DFT results

Calculations on ScNbP (space group Pnma) with r2SCAN yield a shortest Nb–P bond length of 2.55 Å and a shortest Sc–P bond length of 2.73 Å. With r²SCAN+rVV10 shifted to the HSE06 gap, we obtain for GeSb4S7 (space group P2_1/m) a refractive index at 589 nm nearly normal to the ab plane of 3.45, a 589 nm refractive index along an indicatrix axis inclined at 5° to a of 4.19 and an index of refraction along b at a wavelength of 589 nm of 4.45.